We ran r²SCAN on Y2O2(CN2) [P-3m1] and found that its rms displacement of Y along c at 298 K is 0.069 Å, its rms vibrational amplitude of yttrium in a direction perpendicular to c at 298 K is 0.070 Å, its rms displacement of C along c at 298 K is 0.073 Å, its rms vibrational amplitude of carbon in a direction perpendicular to c at 298 K is 0.089 Å, its rms displacement of O along c at 298 K is 0.080 Å and its rms vibrational amplitude of oxygen in a direction perpendicular to c at 298 K is 0.079 Å.

When F6NiPd [R-3] is calculated with r2SCAN+U, the rms displacement of Ni along c at 298 K is 0.075 Å, the rms vibrational amplitude of nickel in a direction perpendicular to c at 298 K is 0.079 Å, the rms displacement of Pd along c at 298 K is 0.066 Å, the rms vibrational amplitude of palladium in a direction perpendicular to c at 298 K is 0.071 Å, the rms displacement of F along c at 298 K is 0.106 Å and the rms vibrational amplitude of fluorine in a direction perpendicular to c at 298 K is 0.099 Å.

We ran r²SCAN on NaNd2RuO6 [P21/c] and found that its Na a-axis RMS displacement at 298 K is 0.087 Å, its rms displacement of Na along the b axis at 298 K is 0.085 Å, its rms displacement of Na along c at 298 K is 0.081 Å, its Nd a-axis RMS displacement at 298 K is 0.079 Å, its rms displacement of Nd along the b axis at 298 K is 0.069 Å and its rms displacement of Nd along c at 298 K is 0.077 Å.

When PbFe2(AsO4)2(OH)2 [C2/m] is calculated with r2SCAN+U, the Pb a-axis RMS displacement at 298 K is 0.117 Å, the rms displacement of Pb along the b axis at 298 K is 0.112 Å, the rms displacement of Pb along c at 298 K is 0.113 Å, the Fe a-axis RMS displacement at 298 K is 0.087 Å, the rms displacement of Fe along the b axis at 298 K is 0.071 Å and the rms displacement of Fe along c at 298 K is 0.088 Å.

When B2Fe3O6 [Pnnm] is calculated with r2SCAN+U, the Fe a-axis RMS displacement at 298 K is 0.083 Å, the rms displacement of Fe along the b axis at 298 K is 0.074 Å, the rms displacement of Fe along c at 298 K is 0.079 Å, the B a-axis RMS displacement at 298 K is 0.068 Å, the rms displacement of B along the b axis at 298 K is 0.075 Å and the rms displacement of B along c at 298 K is 0.076 Å.

We ran r2SCAN+rVV10 on Sb10Se3 [R-3m] and found that its rms displacement of Sb along c at 298 K is 0.140 Å, its rms vibrational amplitude of antimony in a direction perpendicular to c at 298 K is 0.107 Å, its rms displacement of Se along c at 298 K is 0.123 Å and its rms vibrational amplitude of selenium in a direction perpendicular to c at 298 K is 0.113 Å.

When GaO4PdZn [C2/m] is calculated with r²SCAN, the Ga a-axis RMS displacement at 298 K is 0.063 Å, the rms displacement of Ga along the b axis at 298 K is 0.075 Å, the rms displacement of Ga along c at 298 K is 0.069 Å, the O a-axis RMS displacement at 298 K is 0.072 Å, the rms displacement of O along the b axis at 298 K is 0.082 Å and the rms displacement of O along c at 298 K is 0.080 Å.

When double perovskite La2NiO6Ti is calculated with r2SCAN+U, the Ti a-axis RMS displacement at 298 K is 0.062 Å, the rms displacement of Ti along the b axis at 298 K is 0.063 Å, the rms displacement of Ti along c at 298 K is 0.062 Å, the O a-axis RMS displacement at 298 K is 0.080 Å, the rms displacement of O along the b axis at 298 K is 0.085 Å and the rms displacement of O along c at 298 K is 0.082 Å.